Simulation summary

An O atom (bonded to 2 In and 2 Zn; to 3 In and 2 Zn without the defect; 3.51 Å from the defect) at an O vacancy (charge +2; the missing O was bonded to 2 In and 2 Zn; nearest metals In at 2.4 Å, In at 2.4 Å, Zn at 2.5 Å, Zn at 2.5 Å and Zn at 2.8 Å) in amorphous ternary oxide containing indium and zinc in a mole ratio of 1 to 2 was studied in LAK on r2SCAN geometries (remark: such values missed their lab check; a learned potential made the glass; includes a lasting rearrangement of the glass), where its quadrupole coupling C_Q of ¹⁷O equals 2.69 MHz.

An O atom (neighbours Ga at 1.85 Å (which has 4 O), In at 2.16 Å (5 O), In at 2.24 Å (3 O); 3.08 Å from the defect) at an O vacancy (charge 0; the missing O was bonded to 3 In; nearest metals In at 1.6 Å, In at 2.2 Å, In at 2.6 Å, In at 2.8 Å and Ga at 3.0 Å) in amorphous ternary oxide containing indium and gallium in a mole ratio of 3 to 1 was studied in DFT (r2SCAN) (remark: not checked against measurements; a learned potential made the glass; with the core hole its sign may differ), where its initial-state O 1s binding-energy shift (relative to its element's mean in the defect-free film) equals 0.31 eV and its initial-state O 1s binding-energy shift (relative to the same atom without the defect) equals -0.29 eV.

Within r2SCAN on HSE06 geometries, Sn on La's site in hexagonal La2O3 (P-3m1) (charge 0, spin 1/2, about C3v symmetry, nucleus: La with 7 O at 2.35 to 2.71 Å, 3.63 Å from the atom with the most spin, mean of 3 alike) (remark: this charge is never the stable one; the isotropic part lacks core polarization) is found to have an isotropic ¹³⁹La hyperfine coupling a of 10.2 MHz and an axial ¹³⁹La hyperfine coupling b (A∥ = a + 2b) of 0.61 MHz.

Within harmonic transition-state theory on rev-vdW-DF2, RuO₄(a) → RuO₃(a) + O(a) on the Ru(101̄5) surface with a preadsorbed hydrogen density of 14.8 atoms/nm² (1.35 nm² of surface per periodic cell) (remark: this method missed its lab check on clean surfaces' barriers; the layer has a lower arrangement that the search missed; may be too fast, as any rise to the separated fragments isn't counted; further bonds break past the saddle) is found to have a log10 of the reaction probability per collision from the gas (300 °C, if the layer doesn't block it) of 0.0.

Within HSE06-D3(BJ)//r2SCAN+rVV10, the etch step *OH + *OH → *O + H2O(g) (H2O forming from OH and a neighbouring OH; once the site has reacted with 2 HBr) on bare C-type (bixbyite) In₂O₃(111) (computational cell spanning 1.78 nm² in the surface plane) (remark: not checked against measurements; the initial surface may have a lower form; the product is barely a minimum) is found to have a reverse barrier (from the adsorbed products) of 0.01 eV.

Within PBEsol on r2SCAN+rVV10 geometries, a perovskite (SrZrO₃)_8 cell with 1 O missing and Ca occupying 1 of the Zr positions (most stable configuration found, fully relaxed, P1 symmetry, pseudocubic a ≤ b ≤ c) (remark: not checked against measurements) is found to have a mean Born effective charge of Sr along a of 2.59 e, a mean Born effective charge of Sr along b of 2.41 e, a mean Born effective charge of Sr along c of 2.43 e, a mean Born effective charge of Zr along a of 5.45 e, a mean Born effective charge of Zr along b of 5.66 e and a mean Born effective charge of Zr along c of 5.67 e.

Within r2SCAN+rVV10, the reaction Zn-O + NH3 → Zn-NH2 + H-O of one molecule with one Zn-O bond in amorphous-phase ZnSnO₃ (one representative scissile bond (2.09 Å), attacked Zn centre bound to 4 O, leaving-group O bound to 2 Sn and 1 Zn at 95° and 140° to the scissile bond) (remark: this method missed its lab check on reaction energies; a learned potential made the glass; other bonds change too; the search is unsure in glasses with a metal) is found to have a reaction energy (from the free gas and the empty glass, negative if favourable) of 0.79 eV.

Within hybrid DFT (HSE06), V_N near the HfO₂/GaN(0001) interface (1.5 Å into GaN from interface 1, Ga-polarity (0001) face of GaN touching HfO₂, 4 bonds to Ga) (remark: one site in one model) is found to have a net spin moment (charge state -1) of 0.00 μB and a shortest distance across the vacancy, Ga-Ga (charge state -1) of 2.72 Å.

The recoil ejection of SiO2(OH)2 from the surface of Si0.5Ge0.5(100)-(2×1), with one H on each dimer atom, then modified (added O: 13.1 per nm²) (kick along the outward normal to the group SiO2(OH)2 as a whole with ligands that it shared with its neighbours, which has 1 O-Ge and 1 O-Si bonds to the surface and whose Si lies 1.80 Å below the highest atom, 1.22 nm² cell at 0 K) was studied in r2SCAN molecular dynamics (remark: not checked against measurements), where its outward kinetic energy left to the SiO(OH)2 once it has escaped (estimated after a recoil of 13.92 eV) equals 1.08 eV and its outward kinetic energy left to the SiO(OH)2 once it has escaped (estimated after a recoil of 14.69 eV) equals 1.47 eV.

The etch step (*Si)3SiCl + H2O(g) → (*Si)2SiCl(OH) + *SiH (H2O breaking the Si-Si back bond) on Si(111):Cl (1 Cl per top Si) (computational cell spanning 1.15 nm² in the surface plane) was studied in RPBE//r2SCAN+rVV10 (remark: not checked against measurements), where its adsorption energy before reaction (negative if bound) equals 0.06 eV and its reaction energy (from the separated reactants to the product) equals 1.23 eV.

A Cl atom (in ClH2Si; bonded to Si) of reacted SiH2Cl2 (split into ClFH2Si (with F from the slab, with no bond to the surface) and Cl (on Zn)) on wurtzite ZnO(101̄0) fluorinated to 11.9 F/nm² (surface coverage 0.75 nm⁻²) was studied in r2SCAN on r2SCAN+rVV10 geometries (remark: the surface is metastable, as it has a lower form; other products may be lower), where its Bader charge of Cl (ground state) equals -0.74 e, its Bader charge of Cl (with the core hole, counting its charge) equals 0.06 e and its adsorbate's gain of Bader electrons with the core hole (which overstates the charge transfer) equals 0.11.

Within HSE06-D3(BJ)//r2SCAN+rVV10, the etch step (*As)2(*AsH)GaF → the surface without it + GaF(g) (GaF leaving; once the site has reacted with 1 HF) on (110) face of GaAs with no preadsorbed species (computational cell spanning 1.35 nm² in the surface plane) (remark: its k-points omit Γ, so the gap may be too wide) is found to have a theoretical gap of the thin slab with its surface states (before the step) of 2.06 eV, a highest occupied level of the slab (before the step, relative to vacuum) of -5.92 eV, a lowest unoccupied level of the slab (before the step, relative to vacuum) of -3.86 eV, a theoretical gap of the thin slab with its surface states (after the step, with any gaseous product gone) of 1.75 eV, a highest occupied level of the slab (after the step, with any gaseous product gone, relative to vacuum) of -5.64 eV and a lowest unoccupied level of the slab (after the step, with any gaseous product gone, relative to vacuum) of -3.89 eV.

the product complex of the gas-phase abstraction MoH2Cp2 + F → MoHCp2 + HF (spin doublet) was studied in ωB97M-V//ωB97X-D3(BJ) (remark: not checked against measurements), where its enthalpy at 298 K relative to the separated reactants equals -322.9 kJ/mol.

Within r2SCAN (VASP), Zn_Cd at the (0001) I2 stacking fault in hexagonal cadmium(II) selenide (P6₃mc, No. 186) (0 charge state, referenced to the corresponding site in the bulk) (remark: not checked against measurements) is found to have a site energy (0.4 Å from the fault's middle towards the cation face, in cubic stacking) of -0.006 eV, a site energy (3.1 Å from the fault's middle towards the anion face, in cubic stacking) of -0.007 eV, a site energy (4.0 Å from the fault's middle towards the cation face, in hexagonal stacking) of 0.001 eV and a site energy (11.1 Å from the fault's middle towards the cation face, in hexagonal stacking) of 0.000 eV.

Within optB88-vdW//rev-vdW-DF2, CHCCHCHCC* + O* -> CCCHCHCC* + OH* on Rh (100) (remark: the same calculation in rev-vdW-DF2 missed its lab check) is found to have an activation barrier from the separately adsorbed reactants of 1.35 eV.

Within DD-RSH-CAM, a Fe atom occupying a Bi lattice site (Fe_Bi) in tellurobismuthite (bismuth(III) telluride) (remark: this charge state isn't settled) is found to have a distance from the Fe atom to its nearest neighbour, Te (charge -1) of 2.90 Å and a displacement of the Fe atom from the lattice site (charge -1) of 0.11 Å.

substitutional Cl_Co at the coincidence boundary between B20 CoSi (001) and bcc Ta (110) (solute coverage 1 atom per 1.15 nm², 6:15 coincidence cell, 1° rotation, Ta strained 2.7% and -3.2%) was studied in DFT-PBEsol (remark: not checked against measurements; an idealized interface, with no sites tried inside the Ta; the interface was relaxed in a higher electronic state; the solute relaxes over 1 Å off that site), where its segregation energy from a substitutional site in bulk CoSi (negative if bound) (most stable site) equals -3.98 eV.

The band of the Hf-N stretch of NH bonded to Al and Hf (one mode per cell) at the reacting site after the step N-H* + N-Hf(NH2)3* → (N)2Hf(NH2)2* + NH3 (earlier: HfCl4 binds at N-H and loses Cl as HCl, then NH3 replaces the grafted group's Cl with NH2, releasing HCl (three times)) on saturated AlN(101̄0) with one Al–NH₂ bond per topmost Al and one N–H bond per topmost N (cell covering 0.9 square nanometres) was studied in DFT-PBEsol (remark: not checked against measurements; the product may have lower forms; less sure, as it couples to atoms that were held; rough, from few k-points), where its infrared intensity (per cell, summed over both in-plane directions) equals 35 km/mol.

An O atom (bonded to 2 In and 2 Ga; 2.85 Å from the defect) at an O vacancy holding two H (charge +2; as one H on metal and a hydroxyl; the missing O was bonded to 2 In and 2 Ga; nearest metals Ga at 1.9 Å, In at 2.2 Å, In at 2.3 Å, Ga at 3.3 Å and Ga at 3.5 Å) in amorphous ternary oxide containing indium and gallium in a mole ratio of 2 to 1 was studied in HSE06 on r2SCAN geometries (remark: such values missed their lab check; a learned potential made the glass), where its quadrupole coupling C_Q of ¹⁷O equals -2.32 MHz.

Within TASK on r2SCAN geometries, ZnO:Cd (P6₃mc) with [Cd] = 5.9×10²⁰ cm⁻³ (1.39% of Zn sites) (periodically doped with neutral impurities, r2SCAN cell parameters from before doping, excluding SOC) (remark: the same calculation in HSE06 missed its lab check) is found to have a theoretical change in the band gap on doping (between the host-like band edges) of -0.027 eV.

Within DFT (r2SCAN), Ta on a lattice site (Ta_Ge) in diamond-cubic germanium is found to have a Bader charge of the Ta atom (defect charge 0) of 1.09 e.

A B atom occupying a Si lattice site complexed with K in an interstitial position (B_Si–Kᵢ) in α-quartz silicon dioxide (P3₂21, No. 154) (charge +1, spin 1/2, about C1 symmetry, nucleus: B with 3 O at 1.35 to 1.38 Å, part of the defect, 2.79 Å from the atom with the most spin) was studied in r2SCAN on HSE06 geometries (remark: in a test radical the isotropic part was over 25% off the all-electron value), where its isotropic ¹¹B hyperfine coupling a equals -0.46 MHz and its axial ¹¹B hyperfine coupling b (A∥ = a + 2b) equals 0.98 MHz.

a shorted capacitor of tetragonal (P42/nmc) HfO2 (100) between O-ended IrO2(100) electrodes (8 cation planes thick, clamped to the polar phase's lattice, pseudocubic indices, fourfold axis in the plane along the polar phase's long axis, rutile IrO2 strained to fit the film, abrupt single-domain model, at the narrower of its two interfaces) was studied in r2SCAN+rVV10 (remark: not checked against measurements; the electrode is strained by up to 5.1%; the film didn't stay uniform, so its phase and any polarization are only the starting ones; an electrode reconstructed; the film reconstructed here), where its areal density of contacts from the film's Hf to the electrode's Ir equals 15.3 per nm², its shortest length of contacts from the film's Hf to the electrode's Ir equals 2.78 Å and its mean length of contacts from the film's Hf to the electrode's Ir equals 3.39 Å.

the aqueous cleavage of the Si-O bond of Si(C(CH3)3)(CH3)2-OSiH3 (a cluster model of a silylated oxide or low-k film) by H3PO4 (3 additional explicit water molecules, 1 M etchant, direct pathway without adduct formation) was studied in LC-ωPBE-D3(BJ)/SMD//B3LYP-D4 (remark: this method missed its lab check), where its Gibbs energy barrier at 25 °C (largest rise from the reactants or any minimum reached first) equals 131.5 kJ/mol and its log10 of the Eyring rate per bond in s⁻¹ (25 °C, 1 mol/L of etchant) equals -10.2.

Ti on Ga's site next to interstitial O in β-Ga2O3 (C2/m) (charge -1, on the Ga site with 6 O at 1.94 to 2.07 Å, atom: Ga with 5 O at 1.89 to 1.93 Å, 1.9 Å from the defect) was studied in PBEsol ΔSCF on r2SCAN geometries (remark: such values missed their lab check, which had only other elements), where its core-level Ga 2p binding-energy shift (relative to the same site in the perfect crystal) equals -0.86 eV and its core-level Ga 2p binding-energy shift (relative to the mean over Ga's sites in the perfect crystal) equals -0.80 eV.

CdTe (F-43m) (in compression along [111], other stresses relaxed) was studied in DFT (r2SCAN), where its volume change (at 24% compressive strain) equals -12.8 %.

interstitially incorporated V in amorphous Ti₃₅Al₁₅N₅₀ (starting positions at the largest voids, after relaxation, mean over sites) was studied in DFT (r2SCAN) (remark: a learned potential made the glass), where its Bader charge of V (at rest) equals 1.37 e, its Bader volume of V (at rest) equals 10.1 Å³, its magnetic moment of V (at rest) equals 1.50 μB and its distance from V to its nearest atom (at rest) equals 2.01 Å.

W5Si3 (I4/mcm) (W5Si3-type structure, in tension along [001], other stresses relaxed) was studied in DFT (r2SCAN) (remark: past the first instability in r2SCAN), where its volume change (at 7.5% tensile strain) equals 3.8 %, its volume change (at 10% tensile strain) equals 5.2 %, its volume change (at 12.5% tensile strain) equals 6.5 %, its volume change (at 15% tensile strain) equals 7.7 %, its volume change (at 17.5% tensile strain) equals 9.2 % and its volume change (at 20% tensile strain) equals 10.6 %.

Within transition-state theory on rev-vdW-DF2//r2SCAN+rVV10, the reaction SiH2Cl2(g) → SiHCl2* + H* (dissociative adsorption) at the two atoms of one dimer (bare Si and bare Si) on clean Si(001)-2×1, with one As atom just under the site (2.36 nm² cell) (remark: r2SCAN+rVV10 missed its lab check on barriers) is found to have a log10 of the rate constant of crossing the barrier in s⁻¹ (from the adsorbed state, 400 °C) of 9.1 and a log10 of the rate constant of crossing the barrier in s⁻¹ (from the adsorbed state, 600 °C) of 9.7.

dissociation of adsorbed OH into adsorbed H and O on Si-terminated Mo₃Si(110) precovered with 17.7 Si per nm² (1.35 nm² of surface per periodic cell) was studied in optB88-vdW//rev-vdW-DF2 (remark: the same calculation in rev-vdW-DF2 missed its lab check on clean surfaces' barriers; the surface itself rearranges; the layer rearranges into a lower form than its reference; the search may have missed a lower arrangement of the layer; the barrier may be too low, as DFT didn't follow the whole path), where its reverse activation barrier from the separately adsorbed products equals 1.67 eV.

Within r2SCAN-D4//ωB97X-D3(BJ), the reactant complex of the gas-phase ligand exchange WHBr4 + AlH3 → WH2Br3 + AlH2Br (doublet) (remark: not checked against measurements; strong spin-orbit coupling is left out) is found to have an enthalpy at 298 K relative to the separated reactants of -116.2 kJ/mol.

A Pd atom occupying a Zr lattice site (Pd_Zr) in baddeleyite (zirconium oxide) (charge -1, spin 1/2, about C1 symmetry, nucleus: O with 1 Pd at 1.97 Å and 2 Zr at 2.06 to 2.09 Å, 1.97 Å from the atom with the most spin) was studied in hybrid DFT (HSE06), where its isotropic ¹⁷O hyperfine coupling a equals -9.79 MHz, its axial ¹⁷O hyperfine coupling b (A∥ = a + 2b) equals -3.69 MHz, its quadrupole coupling eQVzz/h of ¹⁷O equals -6.56 MHz, its field-gradient asymmetry η equals 0.36, its net spin on the atom (in its Voronoi cell) equals 0.017 electrons and its net s spin on the atom (in its PAW sphere) equals 0.001 electrons.